Simulation summary

r2SCAN+rVV10 predicts that a ferroelectric Pca2_1 Hf0.5Zr0.5O2(111) film sandwiched between Ru(0001) electrodes under short-circuit conditions (6 cation planes thick, ordered alloy, hcp Ru strained to fit the film, abrupt single-domain model, polarization counted from cubic fluorite, with 1/2 O added for each outermost cation at its top interface, at the bottom electrode) (remark: this method missed its lab check; includes any change in the interface's bonding) has a change in the electron barrier on polarization switching (pointing away from the electrode minus toward it) of -0.17 eV, a change in the electron barrier on polarization switching (pointing away from the electrode minus toward it, scaled to a thick film) of -0.15 eV and an effective screening length of -0.021 Å.

DFT-r2SCAN predicts that an O atom (bonded to 2 In and 1 Ga; 3.89 Å from the defect) at interstitial H (charge -1; as a hydroxyl; nearest metals Ga at 2.4 Å, Zn at 2.6 Å, In at 2.8 Å, Ga at 3.1 Å and Zn at 3.3 Å) in amorphous InGaZnO4 (a-InGaZnO4) (remark: not checked against measurements; a learned potential made the glass; metals trap two of the electrons, and in HSE06 such forms are almost never as stable as charge +1; includes a lasting rearrangement of the glass; without the cell's charged background, about 0.2 eV higher per unit of positive charge; with the core hole its sign may differ) has an initial-state O 1s binding-energy shift (relative to its element's mean in the defect-free film) of -0.53 eV and an initial-state O 1s binding-energy shift (relative to the same atom without the defect) of 0.10 eV.

DFT-r2SCAN predicts that (211) cleavage of cubic iridium in Fm-3m, no. 225 (split where the atomic layer spacing is 0.78 Å) has a rigid separation energy (at a rigid opening of 1.4 Å) of 4.425 J/m², a rigid separation energy (at a rigid opening of 1.9 Å) of 5.306 J/m², a rigid separation energy (at a rigid opening of 2.6 Å) of 5.940 J/m², a rigid separation energy (at a rigid opening of 3.6 Å) of 6.250 J/m² and a rigid separation energy (rigidly separated, far apart) of 6.340 J/m².

PBE0-D3(BJ) gives the gas-phase reaction Rh(EtCp)(cod) → Rh(EtCp) + cod (cod: 1,5-cyclooctadiene) a shortest Rh-C distance to the leaving ligand in the reactant of 2.096 Å, a longest Rh-C distance to the leaving ligand in the reactant of 2.110 Å, a total Wiberg-Mayer bond order to the leaving ligand of 2.03, a Bader charge on the leaving ligand in the reactant of -0.23 e and an electronic dissociation energy to unrelaxed fragments of 505 kJ/mol.

LAK on r2SCAN geometries gives an O atom (bonded to 2 In, 1 Ga and 1 Zn; to 1 In, 1 Ga and 2 Zn without the defect; 3.22 Å from the defect) at interstitial H (charge +1; as a hydroxyl; nearest metals In at 2.5 Å, In at 2.7 Å, In at 2.7 Å, In at 2.7 Å and Zn at 2.7 Å) in In-Ga-Zn oxide (amorphous, 2:2:1 metal atomic ratio) (remark: such values missed their lab check; a learned potential made the glass; includes a lasting rearrangement of the glass) a quadrupole coupling C_Q of ¹⁷O of -3.02 MHz.

DLPNO-CCSD(T)/CBS//B3LYP-D4 plus ωB97M-V/SMD solvation gives the aqueous cleavage of the Si-N bond of Si(NH2)2F-NHSiH3 (a cluster model of silicon nitride) by HF2⁻ (3 further explicit waters, etchant at 1 mol/L, a second alternative to the lowest path found, associative path) (remark: this method missed its lab check; ωB97M-V's Si-N barriers are far below those from measured etch rates) a Gibbs energy barrier at 25 °C (largest rise from the reactants or any minimum reached first) of 74.6 kJ/mol.

transition-state theory on HSE06-D3(BJ)//r2SCAN+rVV10 gives the reaction HfCl4 → HfCl3* + Cl* at a full inhibitor layer of 3-hexyne (bound by hexyne + H* → C6H11*; 2.5 per nm²) on a-HfO2 with a surface OH coverage of 6.7 per nm² (A = 1.19 nm², P = 10 Pa) (remark: not checked against measurements; a lower path may exist; from a constrained structure, not a true saddle; includes a rearrangement of the surface; one patch of a glass that a learned potential made; the top may be a constrained point on the way into the layer; with estimated vibrations) a log10 of the rate constant of the reaction from the adsorbed state in s⁻¹ (250 °C) of -2.3.

rev-vdW-DF2 gives atomic Cl adsorbed on bare IrO2(110) (coverage 0.83 per nm²) (remark: the same calculation in r2SCAN+rVV10 missed its lab check; the thin slab distorts) an adsorption energy (negative if bound) of -3.41 eV and an adsorption energy (against half a free Cl2 molecule) of -1.99 eV.

RPBE//rev-vdW-DF2 predicts that atomic F adsorbed on Si-terminated IrSi(011) (axes b < a < c) (slab cell with a surface area of 1.57 nm²) (remark: not checked against measurements) has a mean formation energy per adsorbate (0.6 per nm², against F2(g)) of -4.12 eV, a mean formation energy per adsorbate (2.5 per nm², against F2(g)) of -4.11 eV and a mean formation energy per adsorbate (5.1 per nm², against F2(g)) of -4.05 eV.

DD-r2SCAN predicts that the O_C defect in β-carborundum (minimum-energy configuration at every charge state) (remark: not checked against measurements) has an isotropic principal value of the elastic dipole (positive if it expands the crystal) (charge +2, Fermi level at the valence band top) of -2.4 eV.

one-shot HSE06 on r2SCAN+rVV10 orbitals and geometries gives a Pca2_1 HfO2 (001) slab in vacuum (6 cation layers) (polar c axis, 1×2 cell, 2 OH⁻ on the P+ face and 2 H⁺ on the P− face, 2 Nd_Hf + 1 V_O per 52 Å² cell, Nd in the outermost cation layer of the P+ face) (remark: not checked against measurements; sensitive to the arrangement of H; the k-mesh can miss a band edge; 4f levels left out) an ionisation energy (polarization's positive face) of 6.84 eV, an ionisation energy (polarization's negative face) of 6.17 eV, an electron affinity (polarization's positive face) of 2.00 eV, an electron affinity (polarization's negative face) of 1.32 eV and a theoretical band gap (counting any surface states) of 4.85 eV.

PW6B95-D3(BJ)//ωB97X-D3(BJ) gives the homogeneous gas reaction WOCl4 + SiH4 → W(SiH3)(OH)Cl4 (addition route) (remark: not checked against measurements) an activation enthalpy at 298 K (from separated reactants, singlet path) of 192.5 kJ/mol.

DD-PBE0 gives N on O's site in amorphous Ga2O3 (at an O site originally bonded to Ga at 1.84 Å, Ga at 1.84 Å, Ga at 1.91 Å, Fermi level at the conduction band minimum, against ½N2 and ½O2) (remark: a learned potential made the glass; not checked against measurements, and a related check on crystals missed; a single hole may be bound too weakly; one site in one model; may include the glass's own relaxation) a formation energy (charge 0) of 4.26 eV.

DFT-r2SCAN predicts that an In atom (bonded to 5 O; 3.46 Å from the defect) at an O vacancy (charge 0; the missing O was bonded to 3 In and 1 Zn; nearest metals Zn at 1.9 Å, In at 2.1 Å, In at 2.2 Å, In at 2.7 Å and Zn at 3.3 Å) in amorphous In-Zn oxide (In:Zn = 1:1) (remark: such values missed their lab check, which had only other elements; a learned potential made the glass; the structure isn't a minimum in HSE06; it may ionize in a larger cell) has a quadrupole coupling C_Q of ¹¹⁵In of 200 MHz and a field-gradient asymmetry η of 0.18.

BEEF-vdW on rescaled rev-vdW-DF2 geometries predicts that a single Si impurity on a subsurface Ni site 4.0 Å deep in ferromagnetic Ni(111) (remark: the same calculation in rev-vdW-DF2 missed its lab check on pure metals) has a substitution energy (Si taken from solid Si, Ni returned to ferromagnetic solid Ni) of -1.47 eV.

RPBE gives the Σ17(334) symmetric tilt grain boundary with rotation axis [1-10] in bcc iron (remark: the same calculation in r2SCAN missed its lab check) a grain boundary energy of 1.474 J/m².

r2SCAN molecular dynamics predicts that the Mo primary knock-on atom (PKA) in moly disulfide (2H polytype, bonded to 6 S, 150-atom cell at 0 K, at r2SCAN+rVV10's lattice, kicked about 3° off the line of one of its bonds, towards that neighbour, 3° from pointing at a bonded neighbour, 130° from the c axis, on a line that passes 0.1 Å from the S atom 2.4 Å ahead, one trajectory after a recoil of 17.2 eV) has a number of atoms left out of place (interstitial, shifted or on another element's site) of 2, a number of atoms that took a like atom's site of 0.00 and a final distance of the struck atom from its site of 1.7 Å.

ωB97X-D3(BJ) gives the gas-phase oxidative addition Ir(acac) + CH3OH → IrH(CH3O)(acac) (acac: acetylacetonate) a O-H distance (broken bond, in the product) of 2.49 Å, a O-H Mayer bond order (broken bond, in the product) of 0.00, a Ir-O distance (new bond in the product) of 1.88 Å, a Ir-O Mayer bond order (new bond in the product) of 1.00, a Ir-H distance (new bond in the product) of 1.55 Å and a Ir-H Mayer bond order (new bond in the product) of 0.98.

HSE06-D3(BJ)//r2SCAN+rVV10 predicts that gaseous AlF(OCH3)2 (remark: only r2SCAN+rVV10 has a lab check's verdict) has a dimerisation energy (per dimer, negative if bound) of -2.96 eV.

HSE06 ΔSCF on r2SCAN geometries gives the (Zn_Al–H_i) defect complex in alpha-aluminum(III) oxide in R-3c, no. 167 (charge 0, atom: O with 3 Al at 1.82 to 1.88 Å and 1 Zn at 2.28 Å, 2.3 Å from the defect) (remark: such values missed their lab check) a core-level O 1s binding-energy shift (relative to the perfect crystal) of -0.49 eV.

DFT-r2SCAN predicts that the In_Cd defect in zincblende cadmium monosulfide in F-43m, no. 216 has a Bader charge of the In atom (defect charge +1) of 1.38 e.

r2SCAN+rVV10//rev-vdW-DF2 gives Mo(CO)4/MoSi2(10-11) (hexagonal phase, Si termination) (remark: the same calculation in rev-vdW-DF2 missed its lab check) a formation energy (against Mo(s), CH4(g), H2O(g) and H2(g)) of 6.93 eV.

DFT-r2SCAN gives the Fe_Ga defect in hexagonal gallium mononitride (q = +1, spin state 2S = 4) (remark: sensitive to a small gap between the defect's levels) an on-site force constant of Fe (softest direction) of 15.9 eV/Å², an on-site force constant of Fe (intermediate direction) of 20.4 eV/Å² and an on-site force constant of Fe (stiffest direction) of 20.5 eV/Å².

harmonic transition-state theory on r2SCAN+rVV10//rev-vdW-DF2 predicts that HCOOH* → CHOH* + O* on Rh(111) already carrying 6.0 × 10¹⁴ CO/cm² (slab cell with a surface area of 1.01 nm²) (remark: the same calculation in rev-vdW-DF2 missed its lab check on clean surfaces' barriers; the slab's lower magnetic state isn't used) has a log10 of the forward rate constant in s⁻¹ (200 °C) of -2.2, a log10 of the forward rate constant in s⁻¹ (300 °C) of 0.1, a log10 of the forward rate constant in s⁻¹ (400 °C) of 1.8, a log10 of the backward rate constant in s⁻¹ (300 °C, per site at unit coverages) of 5.6 and a log10 of the reaction probability per collision from the gas (300 °C, if the layer doesn't block it) of -5.9.

LAK ΔSCF on r2SCAN geometries gives an O atom (neighbours Zn at 1.94 Å (which has 4 O), Zn at 2.05 Å (4 O), In at 2.15 Å (6 O), In at 2.21 Å (5 O)) in amorphous In-Ga-Zn oxide (In:Ga:Zn = 2:1:2) (defect-free, quenched sample 4) (remark: not checked against measurements; a learned potential made the glass) a core-level O 1s binding-energy shift (relative to its element's mean in the defect-free film) of 0.00 eV.

DD-PBE0 on r2SCAN+rVV10 geometries predicts that perovskite-phase SrTiO3 with 1 tungsten substituted for titanium and 1 strontium vacancy for every 8 formula units (lowest arrangement found, stress-free, space group R3) (remark: not checked against measurements) has a theoretical band gap of 3.11 eV.

ωB97M-V//ωB97X-D3(BJ) gives the gas-phase dissociation Mo(O)MeCl⁻ → MoOCl + CH3⁻ (remark: not checked against measurements) a dissociation energy at 0 K of 4.40 eV.

r2SCAN + spin-orbit coupling gives InTaS2 in P63/mmc (r2SCAN structure) (remark: without dispersion, so weakly bound layers or chains may lie too far apart) a ballistic conductance per area (across the (0001) plane) of 0.161 ×10¹⁵ S/m², a ballistic conductance per area (across the (10-10) plane) of 0.377 ×10¹⁵ S/m², a ballistic conductance per area (across the (11-20) plane) of 0.372 ×10¹⁵ S/m² and a ballistic conductance per area (across the (10-11) plane) of 0.380 ×10¹⁵ S/m².

DFT-PBEsol gives the coincidence interface of Ru(0001) with O-terminated α-quartz SiO2(0001) (matched at 13:4 surface cells, rotated by 13.9°, SiO2 strained by -0.9% and -0.9%) (remark: not checked against measurements; an idealized interface; the bare oxygen-rich face may have a lower form; its electronic or magnetic state is unsure) a work of cleaving inside the Ru, leaving its interfacial layer attached of 6.12 J/m².

RPBE on rescaled r2SCAN geometries predicts that the Mo_Cu + N_i defect complex in cubic copper in Fm-3m, no. 225 (108 atoms in the defect-free supercell) (remark: not checked against measurements) has a binding energy (of the most stable configuration found, positive if they attract) of 1.409 eV.

ωB97M-V//ωB97X-D3(BJ) gives the gas-phase dissociative electron attachment e⁻ + ZnCl(OMe) → Zn(OMe) + Cl⁻ (remark: not checked against measurements) a thermochemical threshold energy at 0 K of 0.90 eV.

DFT-PBEsol predicts that diffusion of the Al vacancy along the coincidence interface of Al3Sc(111) with N-terminated WC-type TaN(0001) (near-coincidence 1:4 cell, rotated through 0°, TaN layer under -1.6% and -1.6% in-plane strain) (remark: the same calculation in r2SCAN missed its lab check; an idealized interface) has a segregation energy from the same defect in bulk Al3Sc (negative if bound) of -0.63 eV.